First-principles data

CoNiAl2 (space group P21), (001) face, slab thickness = 13.7 Å by PBEsol => WF 4.5 eV
HfWCo2Si2 (space group Pmc21) by PBE => a-axis length 3.685 angstrom, unit-cell edge length b 7.048 angstrom, unit-cell edge length c 6.204 angstrom, density 11.06 g/cm³, average nearest-neighbour interatomic distance 2.394 angstrom, shortest nearest-neighbor distance 2.259 angstrom
CuPt-ordered GaAlAs2 (space group R3m) by PET-OMat-S+D3(BJ) (machine-learned potential) => volume 23 A^3/atom
Fe3NiB2 (space group Fmm2), (110) surface, 3.6 Å film by PBEsol => net magnetic moment μ 1.2 μ_B/atom
Fe2PtNi (space group Pmmm), (110) face, slab thickness = 4.3 Å by PBE => WF 4.9 eV
AlS (space group P63mc) by HSE06 => theoretical widest gap in the density of states around E_F 2.212 eV, theoretical energy gap between occupied and unoccupied states 2.212 eV
ZrSSe (space group P-6m2), neutral Se vacancy, 24-atom cell by optB88-vdW => mean density of states in a window of roughly ±0.4 eV centred on E_F 0.391 states/eV per atom
NiFe (space group P-6m2), (11-20) face, slab thickness = 8.6 Å by PBEsol => mean density of states in a window of roughly ±0.2 eV centred on E_F 0.947 states/eV per atom, largest local magnetic moment (spin contribution) 2.935 μ_B